Computed values

According to DD-r²SCAN, substitutional Fe on the Hf site (Fe(Hf)) in ordered Hf₀.₅Zr₀.₅O₂ (space group Pc) (net spin 6 μB at charge 0 and 5 μB at charge -1) (remark: the same atoms are lower as another defect; the spin is unsure; the host also self-traps holes; such values missed their lab check) has a vertical transition energy for radiative hole capture, initial charge state -1 of 0.11 eV and a vertical photoionization energy for hole emission from charge state 0 of 2.66 eV.